trigonal Be2C2Mo (No. 164); r2SCAN+rVV10; magnetic moment per atom: 0.0 μ_B/atom
monoclinic BeTe3Zn2 (No. 9); HSE06 hybrid DFT; magnetic moment per atom: 0.0 μ_B/atom
Y3As2Se (Immm); r2SCAN meta-GGA; magnetic moment per atom: 0.0 μ_B/atom
tetragonal Cu2GeNa4S2Sb (No. 139); vdW-DF3-opt2; magnetic moment per atom: 0.0 μ_B/atom
rhombohedral BaO3Sb (No. 148); r2SCAN meta-GGA; magnetic moment per atom: 0.0 μ_B/atom
trigonal H2SSiTh2 (No. 164); r2SCAN meta-GGA; magnetic moment per atom: 0.0 μ_B/atom
rhombohedral ordered Ge0.5Si0.5 (No. 166); r2SCAN meta-GGA; magnetic moment per atom: 0.0 μ_B/atom
beta-PbO2 (P42/mnm); HSE06 hybrid DFT; magnetic moment per atom: 0.0 μ_B/atom
Tm8CAs6 (Fm-3m); r2SCAN meta-GGA (remark: 4f moments left out); magnetic moment per atom: 0.1 μ_B/atom
orthorhombic CoMoO6Te (No. 18); r2SCAN+U+rVV10; magnetic moment per atom: 0.0 μ_B/atom
hexagonal zirconium dichloride (ZrCl2) (No. 194); HSE06+D3; magnetic moment per atom: 0.0 μ_B/atom
Sc3GaN (Pm-3m); r2SCAN meta-GGA; magnetic moment per atom: 0.0 μ_B/atom
tetragonal As2BaHfLa2O8Ru2Sc2Sr (No. 107); r2SCAN meta-GGA; magnetic moment per atom: 0.0 μ_B/atom
monoclinic GeO6Si2 (No. 5); r2SCAN meta-GGA; magnetic moment per atom: 0.0 μ_B/atom
orthorhombic O6Pt2Sn (No. 58); r2SCAN meta-GGA; magnetic moment per atom: 0.0 μ_B/atom
trigonal BNV3 (No. 164); r2SCAN meta-GGA; magnetic moment per atom: 0.0 μ_B/atom
LaBiHf2O7 (P43); r2SCAN meta-GGA; magnetic moment per atom: 0.0 μ_B/atom
LiLa2AuO6 (P21/c); r2SCAN meta-GGA; magnetic moment per atom: 0.0 μ_B/atom
cubic Mo2O8Sn (No. 198); r2SCAN meta-GGA; magnetic moment per atom: 0.0 μ_B/atom
orthorhombic LiO2Ti (No. 26); r2SCAN meta-GGA; magnetic moment per atom: 0.1 μ_B/atom
orthorhombic Al3GeN5Zn (No. 20); r2SCAN meta-GGA; magnetic moment per atom: 0.0 μ_B/atom
orthorhombic La4O27Ti2W7 (No. 65); r2SCAN meta-GGA (remark: the magnetic order is undecided); magnetic moment per atom: 0.0 μ_B/atom
rhombohedral lithium niobate (No. 161); HSE06 hybrid DFT; magnetic moment per atom: 0.0 μ_B/atom
orthorhombic BGeH4NO4 (No. 33); r2SCAN meta-GGA; magnetic moment per atom: 0.0 μ_B/atom